First-principles data

MACE-MPA-0 (machine-learned potential) gives CuPt-ordered InGaP2 (pressure: 1 GPa) a volume of 23.6 Å³/atom.